Computed values

We ran RPBE at r2SCAN's lattice on Bi on Si's site next to S on Si's site in diamond cubic Si [Fd-3m] (charge +1, C3v symmetry) and found that its average S–Si bond length (3 bonds of the defect S, 64-site supercell, single k-point) is 2.313 angstrom.